Within r2SCAN+rVV10, a ferroelectric o-phase (Pca21) Hf0.5Zr0.5O2 (001) layer between two grounded W (110) contacts (8 cation planes thick, ordered alloy, bcc W strained to fit the film, abrupt single-domain model, polarization counted from cubic fluorite, with 1/2 O removed and 1/2 N added for each outermost cation at its top interface, polarized toward the top interface, at the interface that the polarization points toward) (remark: not checked against measurements; the film reconstructed here) is found to have a greatest height of the film's O beyond its outermost cations of 0.45 Å.

Within r2SCAN+rVV10, a shorted capacitor of wurtzite Al0.67Sc0.33N (0001) between Pt(111) electrodes (8 cation planes thick, ordered alloy with zigzag chains of the rarer cation, fcc Pt strained to fit the film, abrupt single-domain model, with 1/3 N removed and 1/3 O added for each outermost cation at its top interface, polarized toward the top interface, at the interface that the polarization points toward) (remark: not checked against measurements) is found to have a greatest height of the film's O beyond its outermost cations of -0.68 Å.